When Ta diffusing by the vacancy mechanism in Ni₂Si (Pnma, orthorhombic) (Ni sublattice, paired with V_Ni, lattice parameters b < a < c) is calculated with RPBE on r²SCAN geometries (remark: not checked against measurements; activation energies built on it missed their lab check), the activation energy for migration in the [010] direction is 1.58 eV, the upper bound on the migration barrier for three-dimensional diffusion is 2.06 eV and the E_saddle,max (solute hops) − E_min (solute–vacancy pair) is 1.36 eV. When Mn diffusing by the vacancy mechanism in HfC (Fm-3m, cubic) (on the C sublattice, in a pair with one C vacancy) is calculated with DFT-r2SCAN (remark: not checked against measurements; activation energies built on it missed their lab check), the barrier to long-range 3D migration is 2.75 eV and the E_saddle,max (solute hops) − E_min (solute–vacancy pair) is 0.30 eV. We ran DFT-PBEsol on diffusion of the interstitial O along the Σ7 (321)[-111] symmetric tilt grain boundary in CsCl-type RuAl (remark: not checked against measurements) and found that its migration barrier Em, [-111] direction is 0.91 eV, its migration barrier Em, [1-45] direction is 1.56 eV, its lowest-direction migration energy relative to bulk is -0.47 eV and its migration barrier in the easiest direction minus the bulk's, plus the segregation energy is -1.50 eV. When Snᵢ migration in Nb₂N (P-31m, trigonal) is calculated with PBEsol on r²SCAN geometries (remark: not checked against measurements; a lower, disordered structure isn't counted), the Em in the (001) plane is 0.61 eV, the barrier to long-range 3D migration is 2.01 eV, the formation energy of the highest transition state for Sn migration, referenced to bulk Sn is 9.07 eV, the energy of the true interstitial relative to the lowest-energy configuration, in which it occupies a host site is 0.18 eV and the diffusion barrier between interstitial sites, excluding paths that rest on a host atom's site is 0.42 eV. When Ptᵢ migration in MoC (P-6m2, hexagonal) is calculated with optB86b-vdW on r²SCAN geometries (remark: not checked against measurements), the Em in the (001) plane is 1.71 eV, the barrier to long-range 3D migration is 3.25 eV, the formation energy of the highest transition state for Pt migration, referenced to bulk Pt is 11.41 eV, the energy of the true interstitial relative to the lowest-energy configuration, in which it occupies a host site is 1.28 eV and the diffusion barrier between interstitial sites, excluding paths that rest on a host atom's site is 2.30 eV. We ran DFT-r2SCAN on diffusion of the interstitial O along the coincidence interface of Al3Sc(111) with Ti(0001) (surface cell ratio 1:4, misorientation 0°, Ti strain ε1 = -1.6%, ε2 = -1.6%) (remark: this method missed its lab check; an idealized interface; the defect probably lies lower away from the interface) and found that its migration barrier Em, [10-1] direction is 1.05 eV, its migration barrier Em, [-12-1] direction is 1.05 eV, its lowest-direction migration energy relative to bulk is 0.46 eV and its migration barrier in the easiest direction minus the bulk's, plus the segregation energy is -1.11 eV. We ran DFT-PBEsol on diffusion of the pair of substitutional Sb and a vacancy on Si sites along the (011) twin boundary in MnP-type NiSi (remark: not checked against measurements) and found that its migration barrier Em, [100] direction is 1.65 eV, its migration barrier Em, [01-1] direction is 1.65 eV, its lowest-direction migration energy relative to bulk is 0.08 eV and its migration barrier in the easiest direction minus the bulk's, plus the segregation energy is -0.18 eV. We ran RPBE on r²SCAN geometries on Ca diffusing by the vacancy mechanism in MoP (P-6m2, hexagonal) (on the Mo sublattice, in a pair with one Mo vacancy) (remark: not checked against measurements; a structure wasn't relaxed in its final electronic state; activation energies built on it missed their lab check) and found that its Em in the (001) plane is 3.78 eV, its upper bound on the migration barrier for three-dimensional diffusion is 5.15 eV and its E_saddle,max (solute hops) − E_min (solute–vacancy pair) is 1.25 eV. When F migration by the interstitial mechanism in rhombohedral LaAlO3 (R-3c) (path: the lowest for long-range travel within one plane, charge +1) is calculated with DFT-r2SCAN (remark: depends on the cell's size; not checked against measurements), the migration barrier is 1.97 eV. When Sb diffusing by the vacancy mechanism in V₂AlC (P6₃/mmc, hexagonal) (on the Al sublattice, in a pair with one Al vacancy) is calculated with PBEsol on r²SCAN geometries (remark: not checked against measurements; activation energies built on it missed their lab check), the Em in the (001) plane is 0.88 eV and the E_saddle,max (solute hops) − E_min (solute–vacancy pair) is 0.58 eV. We ran PBEsol on r²SCAN geometries on Os diffusing by the vacancy mechanism in NbN (P-6m2, hexagonal) (on the Nb sublattice, in a pair with one Nb vacancy) (remark: not checked against measurements; activation energies built on it missed their lab check) and found that its Em in the (001) plane is 3.66 eV, its upper bound on the migration barrier for three-dimensional diffusion is 4.16 eV and its E_saddle,max (solute hops) − E_min (solute–vacancy pair) is 3.47 eV. We ran RPBE on r²SCAN geometries on Ir diffusing by the vacancy mechanism in W₂C (P-31m, trigonal) (on the W sublattice, in a pair with one W vacancy) (remark: not checked against measurements; activation energies built on it missed their lab check) and found that its activation energy for migration in the [001] direction is 2.89 eV, its upper bound on the migration barrier for three-dimensional diffusion is 3.20 eV and its E_saddle,max (solute hops) − E_min (solute–vacancy pair) is 2.09 eV. When diffusion of the Cu vacancy along the coincidence interface of Al-terminated θ-CuAl2(001) with Ta-terminated WC-type TaN(0001) (domain-matched at 3:15 surface unit cells, 15° twist, TaN carrying strains of 0.1% and -3.7%) is calculated with RPBE (remark: the same calculation in r2SCAN missed its lab check; an idealized interface), the migration barrier Em, [010] direction is 0.95 eV, the migration barrier Em, [-100] direction is 0.95 eV, the lowest-direction migration energy relative to bulk is 0.29 eV and the migration barrier in the easiest direction minus the bulk's, plus the segregation energy is -0.23 eV. We ran DFT-r2SCAN on Ag diffusing by the vacancy mechanism in IrO₂ (P4₂/mnm, tetragonal) (on the Ir sublattice, in a pair with one Ir vacancy) (remark: not checked against measurements; a structure wasn't relaxed in its final electronic state; activation energies built on it missed their lab check) and found that its activation energy for migration in the [001] direction is 4.65 eV, its upper bound on the migration barrier for three-dimensional diffusion is 4.93 eV and its E_saddle,max (solute hops) − E_min (solute–vacancy pair) is 4.65 eV. We ran optB86b-vdW on r²SCAN geometries on Os migration by the vacancy mechanism in Au (Fm-3m) (on Au's site, paired with a vacancy of Au) (remark: not checked against measurements; a moment differs between the k-meshes) and found that its barrier to long-range 3D migration is 1.65 eV and its binding energy of the solute–vacancy pair (positive values mean binding) is 0.03 eV. When Re diffusing by the vacancy mechanism in Ni₂Al₃ (P-3m1, trigonal) (on the Ni sublattice, in a pair with one Ni vacancy) is calculated with DFT-r2SCAN (remark: not checked against measurements; activation energies built on it missed their lab check), the Em in the (001) plane is 2.68 eV, the upper bound on the migration barrier for three-dimensional diffusion is 2.79 eV and the E_saddle,max (solute hops) − E_min (solute–vacancy pair) is 2.68 eV. When Li diffusing by the vacancy mechanism in Ti₂CN (I4₁/amd, tetragonal) (ordered alloy, substitutional on the Ti site, paired with a Ti vacancy) is calculated with RPBE on r²SCAN geometries (remark: not checked against measurements; activation energies built on it missed their lab check), the barrier to long-range 3D migration is 3.48 eV and the E_saddle,max (solute hops) − E_min (solute–vacancy pair) is 1.66 eV. We ran RPBE on r²SCAN geometries on Sb diffusing by the vacancy mechanism in TaC (Fm-3m, cubic) (on the Ta sublattice, in a pair with one Ta vacancy) (remark: not checked against measurements; activation energies built on it missed their lab check) and found that its barrier to long-range 3D migration is 4.98 eV and its E_saddle,max (solute hops) − E_min (solute–vacancy pair) is 2.59 eV. When Ca diffusing by the vacancy mechanism in Ni₃Si (Pm-3m, cubic) (on the Ni sublattice, in a pair with one Ni vacancy) is calculated with DFT-r2SCAN (remark: not checked against measurements; activation energies built on it missed their lab check), the barrier to long-range 3D migration is 2.19 eV and the E_saddle,max (solute hops) − E_min (solute–vacancy pair) is 2.19 eV. When Ni diffusing by the vacancy mechanism in Ru₂Al₃ (I4/mmm, tetragonal) (on the Al sublattice, in a pair with one Al vacancy) is calculated with PBEsol on r²SCAN geometries (remark: not checked against measurements; a lower resting form in this method isn't counted; an upper bound; activation energies built on it missed their lab check), the Em in the (001) plane is 0.87 eV, the upper bound on the migration barrier for three-dimensional diffusion is 2.48 eV and the E_saddle,max (solute hops) − E_min (solute–vacancy pair) is 0.45 eV. We ran DFT-r2SCAN on Sc diffusing by the vacancy mechanism in RhAl (Pm-3m, cubic) (on the Al sublattice, in a pair with one Al vacancy) (remark: not checked against measurements; activation energies built on it missed their lab check) and found that its barrier to long-range 3D migration is 2.26 eV and its E_saddle,max (solute hops) − E_min (solute–vacancy pair) is 2.26 eV. We ran optB86b-vdW on r²SCAN geometries on Inᵢ migration in HfN (Fm-3m, cubic) (remark: not checked against measurements) and found that its barrier to long-range 3D migration is 3.15 eV, its formation energy of the highest transition state for In migration, referenced to bulk In is 16.03 eV, its energy of the true interstitial relative to the lowest-energy configuration, in which it occupies a host site is 2.83 eV and its diffusion barrier between interstitial sites, excluding paths that rest on a host atom's site is 0.32 eV. We ran DFT-HSE06 on diffusion of the pair of substitutional Si and a vacancy on Hf sites along the (100) twin boundary in monoclinic HfO2 (charge -4) (remark: the same calculation in r2SCAN missed its lab check; no finite-size charge correction) and found that its migration barrier Em, [010] direction is 4.32 eV, its migration barrier Em, [001] direction is 4.09 eV and its lowest-direction migration energy relative to bulk is -0.23 eV. We ran DFT-r2SCAN on Nb migration by the vacancy mechanism in Re (P63/mmc) (on Re's site, paired with a vacancy of Re) (remark: not checked against measurements) and found that its Em in the (001) plane is 1.67 eV, its upper bound on the migration barrier for three-dimensional diffusion is 1.83 eV, its E_saddle,max (solute hops) − E_min (solute–vacancy pair) is 0.21 eV and its binding energy of the solute–vacancy pair (positive values mean binding) is 0.37 eV. We ran DFT-r2SCAN on Hf diffusing by the vacancy mechanism in Nb (Im-3m, cubic) (on the Nb sublattice, in a pair with one Nb vacancy) (remark: not checked against measurements) and found that its barrier to long-range 3D migration is 0.64 eV, its E_saddle,max (solute hops) − E_min (solute–vacancy pair) is 0.42 eV and its binding energy of the solute–vacancy pair (positive values mean binding) is 0.35 eV. We ran RPBE on r²SCAN geometries on Znᵢ migration in TiTaN₂ (I4₁/amd, tetragonal) (chemically ordered alloy) (remark: not checked against measurements) and found that its activation energy for migration in the [100] direction is 0.62 eV, its barrier to long-range 3D migration is 0.74 eV and its formation energy of the highest transition state for Zn migration, referenced to bulk Zn is 9.41 eV. We ran PBEsol on r²SCAN geometries on W diffusing by the vacancy mechanism in Ag (Fm-3m, cubic) (on the Ag sublattice, in a pair with one Ag vacancy) (remark: not checked against measurements) and found that its barrier to long-range 3D migration is 1.40 eV, its E_saddle,max (solute hops) − E_min (solute–vacancy pair) is 1.40 eV and its binding energy of the solute–vacancy pair (positive values mean binding) is -0.01 eV. We ran DFT-r2SCAN on Al migration by the vacancy mechanism in TaN (P-62m) (on Ta's site, paired with a vacancy of Ta) (remark: not checked against measurements; activation energies built on it missed their lab check) and found that its Em in the (001) plane is 3.68 eV, its upper bound on the migration barrier for three-dimensional diffusion is 4.78 eV and its E_saddle,max (solute hops) − E_min (solute–vacancy pair) is 0.50 eV. When diffusion of the pair of substitutional Zr and a vacancy on Al sites in bulk L12 Al3Sc is calculated with RPBE (remark: not checked against measurements), the migration energy is 1.02 eV. When diffusion of the pair of substitutional Mg and a vacancy on Si sites in bulk C54 TiSi2 is calculated with DFT-PBEsol (remark: not checked against measurements), the migration energy is 1.14 eV. When Ti diffusing by the vacancy mechanism in Nb₄N₃ (I4/mmm, tetragonal) (on the Nb sublattice, in a pair with one Nb vacancy) is calculated with PBEsol on r²SCAN geometries (remark: not checked against measurements; activation energies built on it missed their lab check), the Em in the (001) plane is 3.61 eV, the upper bound on the migration barrier for three-dimensional diffusion is 4.30 eV and the E_saddle,max (solute hops) − E_min (solute–vacancy pair) is 3.61 eV. When Sb diffusing by the vacancy mechanism in TiN (Fm-3m, cubic) (on the N sublattice, in a pair with one N vacancy) is calculated with DFT-r2SCAN (remark: not checked against measurements; activation energies built on it missed their lab check), the barrier to long-range 3D migration is 3.16 eV and the E_saddle,max (solute hops) − E_min (solute–vacancy pair) is 2.23 eV.